Within HSE06, nitrogen substituting for oxygen (site 1 of 8) in ZnMgO2 (space group P3m1) (12.5% N doping) (remark: doubtful) is found to have a net spin moment of the cell of 0.339 μB and a largest spin moment on one atom of 0.236 μB.
Indium substituting for silicon in chalcopyrite MgSiP2 (space group I-42d) (25% In doping) was studied in r2SCAN (remark: doubtful: the moment doesn't fit the electron count, so bands are partly filled on this k-mesh), where its net spin moment of the cell equals 0.578 μB and its largest spin moment on one atom equals 0.071 μB.